First-principles data

tetragonal Nb3VRu4 (P4/mmm, no. 123), neutral vacant Nb site (14-fold site), simulation box of 32 atoms
functional: r2SCAN+rVV10
density of states within about 0.4 eV of the Fermi energy: 0.787 states/eV per atom

Ti5Si3 (P63/mcm), C substituting for Si, 5.56% C
functional: r2SCAN meta-GGA
density of states within about 0.4 eV of the Fermi energy: 0.639 states/eV per atom

TiNbMo2Al12 (I4/mmm), neutral N interstitial, 32-atom cell
functional: rev-vdW-DF2
density of states within about 0.4 eV of the Fermi energy: 0.339 states/eV per atom

spinel Mg2VO4, Cd-on-vanadium substitution, substitution level 1/4
functional: r2SCAN meta-GGA
density of states within about 0.4 eV of the Fermi energy: 0.139 states/eV per atom
near-EF spin polarization: 96.12 %
total spin magnetic moment of the cell: 1 Bohr magnetons
largest single-site spin moment (m_max): 0.444 Bohr magnetons

SnNi3S2Se2 (C2), neutral S vacancy, 32-atom cell
functional: HSE06 hybrid DFT
density of states within about 0.4 eV of the Fermi energy: 0.548 states/eV per atom

cubic K2HfTaO6 (Fm-3m, no. 225)
functional: DFT-LDA
density of states within about 0.4 eV of the Fermi energy: 0.477 states/eV per atom

Cu3Ag6Pd3Sn4 (Cm)
functional: r2SCAN+rVV10
density of states within about 0.4 eV of the Fermi energy: 0.323 states/eV per atom

tetragonal La2Cr2CSi2 (I4/mmm, no. 139)
functional: OFR2
density of states within about 0.4 eV of the Fermi energy: 0.821 states/eV per atom

tetragonal RhSn2 (I4/mcm, no. 140)
functional: r2SCAN+rVV10+SOC
density of states within about 0.4 eV of the Fermi energy: 0.354 states/eV per atom

hexagonal Nb2WAlC2 (P63mc, no. 186)
functional: optB88-vdW
density of states within about 0.4 eV of the Fermi energy: 0.405 states/eV per atom

hexagonal ZrMn6AlSn5 (P-6m2, no. 187), Pb-on-Sn substitution (site 3 of 4), substitution level 1/15
functional: BEEF-vdW
density of states within about 0.4 eV of the Fermi energy: 0.598 states/eV per atom
near-EF spin polarization: 1.33 %
total spin magnetic moment of the cell: 36.58 Bohr magnetons
largest single-site spin moment (m_max): 2.249 Bohr magnetons

trigonal Hf2ZrC2N (P3m1, no. 156), Nb-on-Hf substitution (next to 3 C and 3 N), substitution level 1/8
functional: r2SCAN meta-GGA
density of states within about 0.4 eV of the Fermi energy: 0.198 states/eV per atom

D022 VAl3 (I4/mmm), Re substituting for Al (site 2 of 2), 1 in 27
functional: WC
density of states within about 0.4 eV of the Fermi energy: 0.480 states/eV per atom

trigonal Zr2Ni4GaSb (P-3m1, no. 164)
functional: r2SCAN+rVV10
density of states within about 0.4 eV of the Fermi energy: 0.499 states/eV per atom

tetragonal Fe3Pt2Ni7 (P-4m2, no. 115), Co-on-Fe substitution (next to 8 Ni and 4 Pt), 8.33% Co substitution
functional: GGA-PBEsol
density of states within about 0.4 eV of the Fermi energy: 0.962 states/eV per atom
near-EF spin polarization: -57.71 %
total spin magnetic moment of the cell: 54.97 Bohr magnetons
largest single-site spin moment (m_max): 2.984 Bohr magnetons

Co8Pt (I4/mmm)
functional: r2SCAN meta-GGA
density of states within about 0.4 eV of the Fermi energy: 0.802 states/eV per atom
near-EF spin polarization: -66.40 %
largest single-site spin moment (m_max): 1.992 Bohr magnetons